Simulation summary

Q: What does r2SCAN+rVV10 give for the band of the O-H stretch of OH bonded to Hf (the 3rd highest in wavenumber of 3 such; one mode per cell) at the reacting site after the step O-Hf(NEtMe)(OH)2* + H2O → O-Hf(OH)3* + HNEtMe (earlier: Hf(NEtMe)4 binds at O-H and loses NEtMe as HNEtMe, then H2O replaces the grafted group's NEtMe with OH, releasing HNEtMe (twice)) on α-cristobalite SiO2(101) with 4.9 single silanols per nm² (1.6 nm² cell) (remark: the product may have lower forms)?
A: The average length of the bonds undergoing the stretching vibration is 0.962 angstrom and the axial component of the bond's Cartesian interatomic force constant is 49.6 eV/Å².